Simulation summary

a freestanding (101)-oriented Hf₀.₅Zr₀.₅O₂ thin film 8 cation layers thick, cut from the ferroelectric orthorhombic Pca2_1 phase (polar c axis, alternating Hf and Zr planes, relaxed in-plane lattice parameters, as-cut areas used, clean surfaces labeled by the as-cut polarization) was studied in r²SCAN+rVV10 (remark: not checked against measurements; the film left that phase as it relaxed, and what it became depends on the search), where its effective coordination number (ECoN) of cation layer 1 from the positive polar face equals 5.1, its effective coordination number (ECoN) of cation layer 2 from the positive polar face equals 6.9, its effective coordination number (ECoN) of cation layer 3 from the positive polar face equals 6.7, its effective coordination number (ECoN) of cation layer 4 from the positive polar face equals 6.8, its effective coordination number (ECoN) of cation layer 5 from the positive polar face equals 6.8 and its effective coordination number (ECoN) of cation layer 6 from the positive polar face equals 6.7.

a t-HfO₂ (101) slab in vacuum (P42/nmc, 6 cation layers) (hkl in the 3.6 × 3.6 × 5.2 Å cell setting, 1×2 surface supercell, pristine surfaces) was studied in r²SCAN+rVV10 (remark: not checked against measurements; it may have no barrier to the lower form; only metastable), where its effective coordination number in cation layer 1 from the surface, averaged over both faces equals 5.8, its effective coordination number in cation layer 2 from the surface, averaged over both faces equals 6.9 and its effective coordination number in cation layer 3 from the surface, averaged over both faces equals 6.8.